Experiment gives ZrC (Fm-3m) a work function of 3.8 eV. At the DFT-LDA level, a rock salt ZrC(001) slab (Fm-3m, cubic) (7.1 Å film) shows a WF of 3.97 eV.